Simulation summary

β-Si3N4(10-10) with surface group densities of 4.5 nm⁻² for NH2 and 4.5 nm⁻² for NH, etch step (*N)SiF3 + HCl(g) → *NH + SiClF3(g) (HCl breaking the last Si-N back bond; once the site has reacted with 2 HF; the site also has a dative bond to *NH2), computational cell spanning 1.32 nm² in the surface plane
functional: r2SCAN+rVV10
vacuum-aligned HOMO level of the starting slab: -4.98 eV
slab LUMO energy vs. vacuum before the reaction step: -0.89 eV
highest occupied eigenvalue of the reacted slab, referenced to the vacuum level, with no gas-phase products present: -4.73 eV
slab LUMO energy vs. vacuum after reaction, with any gas-phase product removed: -0.75 eV